Computed values

amorphous multicomponent oxide with In, Ga and Zn cations in a mole ratio of 1:3:6, O atom (bonded to 1 In, 1 Ga and 2 Zn; 3.28 Å from the defect) at an O vacancy (charge +2; the missing O was bonded to 1 In and 3 Zn; nearest metals Zn at 2.2 Å, In at 2.4 Å, Zn at 2.8 Å, Ga at 3.0 Å and Zn at 3.0 Å) / DFT-r2SCAN (remark: not checked against measurements; a learned potential made the glass; without the cell's charged background, about 0.2 eV higher per unit of positive charge; with the core hole its sign may differ) / initial-state O 1s binding-energy shift (relative to its element's mean in the defect-free film) 0.56 eV / initial-state O 1s binding-energy shift (relative to the same atom without the defect) 0.04 eV
α-Al2O3 (0001) (hydroxylated, bridging OH: 15.3 nm⁻²), surface O atom (bonded to 2 Al, and to Hf of the adsorbate; level with the adsorbate-free surface's top heavy atom; one of 3 alike) beside the adsorbed product of the step O-H* + (O)2Hf(NEtMe)2* → (O)3Hf(NEtMe)* + HNEtMe (earlier: Hf(NEtMe)4 binds at O-H and loses NEtMe as HNEtMe, then the grafted group loses NEtMe as HNEtMe to another O-H), θ = 0.73 nm⁻² / PBEsol ΔSCF on r²SCAN+rVV10 geometries (remark: its lab check passed, but had no case like this; the product may have lower forms) / core-level O 1s binding energy (from the vacuum level of the adsorbate-free surface, calibrated to one measured line) 534.33 eV / core-level O 1s binding-energy shift (relative to the substrate's own line) -0.01 eV